Computed values

Calculations on the band of the symmetric C-H stretch of CH3 bonded to Si (5 modes per cell) at the reacting site after the step O-H* + SiMe3(NMe2) → O-SiMe3* + HNMe2 on silylated α-cristobalite SiO2(101) (OSiMe3 coverage 2.4 nm⁻², OH coverage 2.4 nm⁻²) (1.6 nm² supercell) with DFT (PBEsol) (remark: such values missed their lab check in r2SCAN+rVV10; one of several forms of this termination; the product may have lower forms) yield a harmonic wavenumber (intensity-weighted mean) of 2952 cm-1.